{"formula": "Ta6AlSi", "sg": "#200", "xc": "r2SCAN", "plasma energy ħω_p [eV]": 4.32, "square root of the mean-square Fermi velocity [×10⁵ m/s]": 3.09, "λ × ρ0 [×10⁻¹⁶ Ω m²]": 8.64}
{"formula": "TeSe", "sg": "#70", "xc": "r2SCAN+rVV10", "minimum tellurium–selenium bond distance d_min [Å]": 2.53}
{"formula": "Fe3Cr2Si3O12", "sg": "Cc", "xc": "r2SCAN+U", "elastic constant C46 [GPa]": 0.2}
{"formula": "TbAsSe", "sg": "#62", "xc": "r2SCAN", "remark": "metallic, and in good metals electrons carry most of the heat", "B/G": 1.51, "longitudinal sound velocity vL [km/s]": 4.44, "transverse sound velocity [km/s]": 2.64, "Debye sound velocity vD [km/s]": 2.92, "θ_Debye [K]": 308, "minimum lattice contribution to the thermal conductivity [W m⁻¹ K⁻¹]": 0.68}
{"formula": "Na2Mn2SnS6", "sg": "#12", "xc": "r2SCAN", "average volume per atom [A^3/atom]": 21}
{"formula": "Ca2Mg3Ga", "sg": "#8", "xc": "r2SCAN", "average Bader volume per Ca atom [Å³]": 17.3, "average Bader volume per Mg atom [Å³]": 25.6, "average Bader volume per Ga atom [Å³]": 50.5}
{"formula": "C3H7O2N", "sg": "#2", "xc": "r2SCAN+rVV10", "calculated electronic band gap [eV]": 6.3}
{"formula": "Sr2AuZn4Ga3", "sg": "P-4m2", "xc": "r2SCAN", "principal EFG component Vzz at the Sr site [×10²¹ V/m²]": 1.35, "EFG asymmetry (Sr)": 0.07, "size of the Sr NMR quadrupolar coupling CQ [MHz]": 9.96, "highest-frequency Sr NQR line [MHz]": 1.66}
{"formula": "Np(PO4)Cl", "sg": "C2/m", "xc": "r2SCAN+U", "absolute local spin moment on Np including SOC [Bohr magnetons]": 2.47}
{"formula": "YPaN2Te", "sg": "#107", "xc": "r2SCAN", "electron band mass [m_e]": 2.40}
{"formula": "Sc2Au3", "sg": "#139", "xc": "r2SCAN", "interband ε2 at 0.5 eV": 27, "interband ε2 at 0.75 eV": 49, "interband ε2 at 1 eV": 20, "interband ε2 at 1.25 eV": 10, "interband ε2 at 1.5 eV": 11, "interband ε2 at 2 eV": 15}
{"formula": "SrRh2Sb", "sg": "#166", "xc": "r2SCAN", "unscreened Drude plasma energy [eV]": 3.37, "smallest eigenvalue of the unscreened plasma frequency tensor [eV]": 0.91, "energy of the lowest plasmon mode [eV]": 7.84, "solar absorptance of an opaque sample [%]": 49, "visible light transmittance of a 10 nm film [%]": 40, "hyperbolic spectral bandwidth Δ(ħω) [eV]": 0.18}